First-principles data

an O vacancy decorated with NH near the interface of amorphous Al2O3 on amorphous InGaZnO4 (0.2 Å into the amorphous InGaZnO4 from interface 1) was studied in DFT (r2SCAN) (remark: one site in one model; a metastable level in HSE06; the glass itself may hold the carrier; the same calculation in HSE06 missed its lab check), where its (+1/0) charge transition level above the a-InGaZnO4 VBM equals 0.24 eV.
Within PBEsol ΔSCF on r²SCAN+rVV10 geometries, a C atom (in C10H10Co2O4; bonded to O and Co, and to 3 Rh of the surface) of reacted dicobalt hexacarbonyl tert-butylacetylene (split into C10H10Co2O4 (on Rh) and 2 × CO (on Rh)) on bare Rh(111) (coverage 1.01 per nm²) (remark: its lab check passed, but had no case like this; other products may be lower) is found to have a C 1s core-level binding energy (CLBE, Fermi-level reference, aligned to one measured peak) of 285.67 eV.